First-principles data

r²SCAN predicts that Hf2Zr2O (P4/mmm) has a G-modulus of 77.7 GPa, an elastic modulus (E) of 196 GPa, a Poisson's coefficient ν of 0.26, a mass density of 9.98 g/cm3, a bulk modulus of 138 GPa and a universal anisotropy index A^U of 0.32. r²SCAN predicts that Sc2NbCrC3 (Cmcm) has a G-modulus of 118 GPa, an elastic modulus (E) of 292 GPa, a Poisson's coefficient ν of 0.24, a mass density of 5.08 g/cm3, a bulk modulus of 184 GPa and a universal anisotropy index A^U of 0.24. r²SCAN+rVV10 gives Ag3NbTe4 (P-43m) a G-modulus of 11.2 GPa, an elastic modulus (E) of 29.0 GPa, a Poisson's coefficient ν of 0.29, a mass density of 6.05 g/cm3, a bulk modulus of 23.4 GPa and a universal anisotropy index A^U of 0.48. r²SCAN gives Ge3Si2O(PO4)6 (P-31c) a G-modulus of 59.9 GPa, an elastic modulus (E) of 144 GPa, a Poisson's coefficient ν of 0.20, a mass density of 3.14 g/cm3, a bulk modulus of 78.4 GPa and a universal anisotropy index A^U of 0.19. r²SCAN gives ZrRh4In3 (I4/mmm) a G-modulus of 70.9 GPa, an elastic modulus (E) of 187 GPa, a Poisson's coefficient ν of 0.32, a mass density of 10.5 g/cm3, a bulk modulus of 175 GPa and a universal anisotropy index A^U of 0.71. r²SCAN predicts that YbZn13 (Fm-3c) has a G-modulus of 50.2 GPa, an elastic modulus (E) of 127 GPa, a Poisson's coefficient ν of 0.26, a mass density of 7.88 g/cm3, a bulk modulus of 89.5 GPa and a universal anisotropy index A^U of 0.35. r²SCAN predicts that Sc3PdAl2 (P4/mmm) has a G-modulus of 44.8 GPa, an elastic modulus (E) of 116 GPa, a Poisson's coefficient ν of 0.29, a mass density of 4.35 g/cm3, a bulk modulus of 91.7 GPa and a universal anisotropy index A^U of 1.7. r²SCAN gives WO3 (Pbcm) a G-modulus of 71.3 GPa, an elastic modulus (E) of 186 GPa, a Poisson's coefficient ν of 0.31, a mass density of 6.90 g/cm3, a bulk modulus of 155 GPa and a universal anisotropy index A^U of 0.97. In the lab, WO3 (P21/c) shows a density of 7.16 g/cm³ (specific gravity) and a bulk modulus of 27 GPa. r²SCAN gives Mg3Au5 (Cmmm) a G-modulus of 26.9 GPa, an elastic modulus (E) of 74.3 GPa, a Poisson's coefficient ν of 0.38, a mass density of 12.6 g/cm3, a bulk modulus of 106 GPa and a universal anisotropy index A^U of 1.8. r²SCAN gives SrMg8Ag4 (I4/mmm) a G-modulus of 19.8 GPa, an elastic modulus (E) of 52.6 GPa, a Poisson's coefficient ν of 0.33, a mass density of 4.23 g/cm3, a bulk modulus of 50.4 GPa and a universal anisotropy index A^U of 1.5. r²SCAN predicts that pyrite-type lead dioxide (Pa-3) has a G-modulus of 64.8 GPa, an elastic modulus (E) of 172 GPa, a Poisson's coefficient ν of 0.32, a mass density of 10.3 g/cm3, a bulk modulus of 161 GPa and a universal anisotropy index A^U of 0.16. Experiment gives PbO2 (III) a bulk modulus of 223 GPa. Experiment gives PbO2 (tetragonal, P42/mnm) a density of 9.37 g/cm³. r²SCAN gives Cr3As (Pm-3n) a G-modulus of 79.1 GPa, an elastic modulus (E) of 153 GPa, a Poisson's coefficient ν of -0.03, a mass density of 7.31 g/cm3, a bulk modulus of 47.7 GPa and a universal anisotropy index A^U of 0.01. r²SCAN+rVV10 predicts that Mn2PtS6 (C2/m) has a G-modulus of 23.0 GPa, an elastic modulus (E) of 58.0 GPa, a Poisson's coefficient ν of 0.26, a mass density of 4.80 g/cm3, a bulk modulus of 30.7 GPa and a universal anisotropy index A^U of 6.6. r²SCAN+U predicts that MnZrO4 (P2/c) has a G-modulus of 99.8 GPa, an elastic modulus (E) of 256 GPa, a Poisson's coefficient ν of 0.28, a mass density of 5.64 g/cm3, a bulk modulus of 185 GPa and a universal anisotropy index A^U of 0.75. r²SCAN+U predicts that CoGeTeO6 (P-31c) has a G-modulus of 74.5 GPa, an elastic modulus (E) of 193 GPa, a Poisson's coefficient ν of 0.29, a mass density of 6.08 g/cm3, a bulk modulus of 143 GPa and a universal anisotropy index A^U of 0.60. r²SCAN+rVV10 gives CdAs2 (cadmium diarsenide) (Pna2_1) a G-modulus of 22.0 GPa, an elastic modulus (E) of 57.8 GPa, a Poisson's coefficient ν of 0.32, a mass density of 5.37 g/cm3, a bulk modulus of 52.5 GPa and a universal anisotropy index A^U of 0.25. Measurements on CdAs2 (tetragonal, I4122) find a density of 5.64 g/cm³.